DFT results

At the r2SCAN+U+rVV10 shifted to the HSE06 gap level, NiPuBr$_6$ (C2/m, #12) shows a refractive index at 589 nm for light polarized along b of 2.19, a real part of the refractive index at 589 nm with the electric field 51° off the a axis of 2.44 and a refractive index (589 nm, 33° from c) of 2.68.

According to r2SCAN meta-GGA, Nb$_3$CuN (Cmcm, #63) has a free-carrier plasma energy without interband screening of 3.11 eV, a smallest eigenvalue of the unscreened plasma frequency tensor of 2.77 eV, a position of the lowest plasmon resonance of 18.82 eV, an opaque-surface solar absorptance α$_{sol}$ of 42 %, a T$_{vis}$ of a 10 nm film of 18 % and a width of the photon-energy range with hyperbolic dispersion of 0.00 eV.

According to r2SCAN meta-GGA, Ca$_2$AgIn$_5$ (Cmcm, #63) has an imaginary part of the interband dielectric function at 0.5 eV of 45, an imaginary part of the interband dielectric function at 0.75 eV of 48, an imaginary part of the interband dielectric function at 1 eV of 49, an imaginary part of the interband dielectric function at 1.25 eV of 36, an imaginary part of the interband dielectric function at 1.5 eV of 39 and an imaginary part of the interband dielectric function at 2 eV of 27.

According to r2SCAN meta-GGA, RbCuC2 (P42/mmc) has an electron occupation of the 4p subshell per rubidium atom of 6.0, a band center ε_4p − E$_{VBM}$ of occupied Rb states of -10.36 eV, an electron occupation of the 3d subshell per copper atom of 9.6, a band center ε_3d − E$_{VBM}$ of occupied Cu states of -1.28 eV, an electron occupation of the 2p subshell per carbon atom of 3.3 and a band center ε_2p − E$_{VBM}$ of occupied C states of -2.78 eV.